With the free ion's multiplets, we obtain for Yb2O3 [Pmma] a free-ion μ_eff of the f ion at room temperature of 4.5 μB.
Calculations on Ruddlesden–Popper Eu2Na2O10Ti3 with the free ion's multiplets yield a free-ion μ_eff of the f ion at room temperature of 3.1 μB.
With the free ion's multiplets, we obtain for trigonal Eu2Na2O5Zn [P3m1, #156] a free-ion μ_eff of the f ion at room temperature of 3.1 μB.
Calculations on PuSBr [Pmmn] with the free ion's multiplets yield a free-ion μ_eff of the f ion at room temperature of 1.4 μB.
Calculations on YbFe4Ge2 [P42/mnm] with the free ion's multiplets yield a free-ion μ_eff of the f ion at room temperature of 4.5 μB.
With the free ion's multiplets, we obtain for tetragonal Bi2IO4Yb [P4/mmm, #123] a free-ion μ_eff of the f ion at room temperature of 4.5 μB.
Calculations on tetragonal SmSn2Zn [P4/nmm, #129] with the free ion's multiplets yield a free-ion μ_eff of the f ion at room temperature of 1.6 μB.
Calculations on tetragonal ClO4Yb3 [P4/mmm, #123] with the free ion's multiplets yield a free-ion μ_eff of the f ion at room temperature of 4.5 μB.
Calculations on rhombohedral Ni7Yb2 [R-3m, #166] with the free ion's multiplets yield a free-ion μ_eff of the f ion at room temperature of 4.5 μB.
With the free ion's multiplets, we obtain for cubic NPbSm3 [Pm-3m, #221] a free-ion μ_eff of the f ion at room temperature of 1.6 μB.
With the free ion's multiplets, we obtain for SmRuSi [P4/nmm] a free-ion μ_eff of the f ion at room temperature of 1.6 μB.
With the free ion's multiplets, we obtain for trigonal AgTe2Tm [P3m1, #156] a free-ion μ_eff of the f ion at room temperature of 7.6 μB.
With the free ion's multiplets, we obtain for double perovskite Ba2EuNbO6 [I4/m, #87] a free-ion μ_eff of the f ion at room temperature of 3.1 μB.
Calculations on tetragonal BiOSm [P4/nmm, #129] with the free ion's multiplets yield a free-ion μ_eff of the f ion at room temperature of 1.6 μB.
With the free ion's multiplets, we obtain for tetragonal EuKO2 [I-42d, #122] a free-ion μ_eff of the f ion at room temperature of 3.1 μB.
With the free ion's multiplets, we obtain for hexagonal CeGeNi [P63/mmc, #194] a free-ion μ_eff of the f ion at room temperature of 2.6 μB.
With the free ion's multiplets, we obtain for rhombohedral EuLiO6Ti2 [R3, #146] a free-ion μ_eff of the f ion at room temperature of 3.1 μB.
With the free ion's multiplets, we obtain for rhombohedral BiEu3O6 [R3, #146] a free-ion μ_eff of the f ion at room temperature of 3.1 μB.
With the free ion's multiplets, we obtain for trigonal EuO3Y [P3m1, #156] a free-ion μ_eff of the f ion at room temperature of 3.1 μB.
With the free ion's multiplets, we obtain for SmGa3Al [I-4m2] a free-ion μ_eff of the f ion at room temperature of 1.6 μB.
Calculations on monoclinic Eu2NO3P [C2/m, #12] with the free ion's multiplets yield a free-ion μ_eff of the f ion at room temperature of 7.9 μB.
With the free ion's multiplets, we obtain for A-type praseodymium(III) oxide a free-ion μ_eff of the f ion at room temperature of 3.6 μB.
Calculations on orthorhombic Co2Si7U3 [Cmmm, #65] with the free ion's multiplets yield a free-ion μ_eff of the f ion at room temperature of 3.7 μB.
Calculations on trigonal Be2C2U [P-3m1, #164] with the free ion's multiplets yield a free-ion μ_eff of the f ion at room temperature of 3.7 μB.
With the free ion's multiplets, we obtain for hexagonal Bi3NiSm5 [P63/mcm, #193] a free-ion μ_eff of the f ion at room temperature of 1.6 μB.
With the free ion's multiplets, we obtain for monoclinic EuO8P2Si [C2/m, #12] a free-ion μ_eff of the f ion at room temperature of 7.9 μB.
With the free ion's multiplets, we obtain for orthorhombic Si2Sm4Tl3 [Cmmm, #65] a free-ion μ_eff of the f ion at room temperature of 1.6 μB.
With the free ion's multiplets, we obtain for anti-Th3P4-type Bi3Sm4 a free-ion μ_eff of the f ion at room temperature of 1.6 μB.
With the free ion's multiplets, we obtain for cubic B3C3U [Pm-3n, #223] a free-ion μ_eff of the f ion at room temperature of 3.8 μB.
Calculations on orthorhombic EuIrRh [Imma, #74] with the free ion's multiplets yield a free-ion μ_eff of the f ion at room temperature of 3.1 μB.
Calculations on rhombohedral InMg3Sm2 [R-3m, #166] with the free ion's multiplets yield a free-ion μ_eff of the f ion at room temperature of 1.6 μB.
With the free ion's multiplets, we obtain for orthorhombic CeCuRh [Pnma, #62] a free-ion μ_eff of the f ion at room temperature of 2.6 μB.